compound, space group, case, theory, remark, result
ScAlN2, R-3m, -, hybrid DFT (HSE06), -, computed band gap 1.89 eV
BaHfP2, R-3m, (10-14) surface, DFT (r2SCAN), -, workfunction 3.39 eV
NaLiZnGeSe4, I-4, -, r2SCAN+rVV10, -, calculated density 4.13 g/cm3; E_coh 3.28 eV/atom
Sc3ReOs2Ge2B(0 1 1) slab, Amm2, -, DFT (r2SCAN), -, surface energy 1.99 J m⁻²
BaSr3Zn4Sn19, R3m, -, r2SCAN+rVV10, -, calculated density 5.97 g/cm3; energy above the lowest-energy combination of other phases 42 meV/atom; E_coh 3.25 eV/atom
Re2IrAl3Ge2, P4mm, -, "r2SCAN, with independent particles", -, Im(ñ) of the film at 193 nm 2.92; real part of the film's complex refractive index at 193 nm 2.57; thickness giving an optical density (OD) of 3 at a wavelength of 193 nm 35 nm
Cu2Ta4O11, C2221, -, r2SCAN+U, -, calculated density 8.15 g/cm3; energy above the lowest-energy combination of other phases 25 meV/atom
Sr2EuMgSi2O8, P21/c, "temperature: 300, mass of: Eu, mass: 87.6", "Boltzmann equation in r2SCAN, with Eu's mass set to 87.6", without scattering by spins, "average lattice thermal conductivity at 300 K (BTE, r2SCAN) with the atomic mass of one element changed 1.66 W/(m K); lattice thermal conductivity along the most conductive direction at 300 K (BTE, r2SCAN, atomic mass of one element changed) 1.73 W/(m K); lattice thermal conductivity along the least conductive direction at 300 K (BTE, r2SCAN, one element's atomic mass modified) 1.56 W/(m K); κ_lat anisotropy ratio (max/min) at 300 K from the r2SCAN phonon BTE with mass substitution on a single element 1.11; κ_lat (avg., isotopically pure, 300 K, r2SCAN-BTE, mass of one element modified) 1.66 W/(m K); r2SCAN phonon thermal conductivity in the a direction at 300 K from Boltzmann transport theory with one element's mass artificially altered 1.68 W/(m K)"